MnRhNiAl in #47 | PBEsol+DMFT | largest lasting moment of a d shell in the paramagnet 3.701 μB | largest instantaneous moment of a d shell 3.833 μB